{"compound": "La2PtN2", "space_group": "I4/mmm", "system": "(001) surface, 12.6 Å film", "method": "HSE12+SOC", "calculated smallest direct gap [eV]": 0.566}
{"compound": "MgZn2Te3 (magnesium zinc telluride)", "space_group": "Cc, no. 9", "system": "(010) slab, 13.2 Å thick layer", "method": "r²SCAN", "calculated smallest direct gap [eV]": 2.425}